First-principles data

## MgTiMoO6 [P42nm]
r²SCAN + spin-orbit coupling results
spin-splitting energy ΔE (VB): 0.00 meV
CB spin splitting: 18 meV

## Ti5FeCo4 [P4/mmm]
r2SCAN results
imaginary part of the interband dielectric function at 0.5 eV: 32
imaginary part of the interband dielectric function at 0.75 eV: 15
imaginary part of the interband dielectric function at 1 eV: 11
imaginary part of the interband dielectric function at 1.25 eV: 13
imaginary part of the interband dielectric function at 1.5 eV: 18
imaginary part of the interband dielectric function at 2 eV: 21

## Pb2NbO2(SeO3)2Cl [P21]
r2SCAN results
electron effective mass along b: 0.56 m_e
effective electron mass at 7° to the a direction: 37 m_e

## PtP2S6 [C2]
r²SCAN+rVV10 results
ratio of bulk to shear moduli (K/G): 1.67
longitudinal wave velocity: 3.84 km/s
shear sound velocity: 2.22 km/s
average elastic wave velocity v_m: 2.46 km/s
characteristic Debye temperature Θ: 267 K
κ_min: 0.61 W/mK

## K4LiPu3O12 [Im-3m]
r2SCAN results
energy above the ground-state hull: 0.0 meV/atom
cohesive energy: 4.93 eV/atom
mass density: 5.96 g/cm³
energy of formation including the spin-orbit interaction: -2.565 eV/atom

## Ta2NbB2 [P4/mbm]
r2SCAN results
free-carrier plasma frequency: 4.70 eV
root-mean-square Fermi velocity: 6.64 ×10⁵ m/s
figure of merit ρ_0λ: 15.3 ×10⁻¹⁶ Ω m²
lowest Drude plasma frequency: 4.32 eV
plasma frequency along the direction where it is highest: 5.39 eV
product of resistivity and electron mean free path along the most favourable axis: 12.0 ×10⁻¹⁶ Ω m²

## BiAlCrO6 [P42nm]
r2SCAN results
G: 89.6 GPa
modulus of elasticity: 235 GPa
transverse contraction ratio: 0.31
mass density: 6.71 g/cm³
bulk modulus: 207 GPa
universal anisotropy index A^U: 1.4

## MAB phase manganese aluminum boride
r2SCAN results
d_NN(B–B): 1.75 Å
distance between the nearest manganese and boron atoms: 2.20 Å
distance between the nearest aluminum and boron atoms: 2.30 Å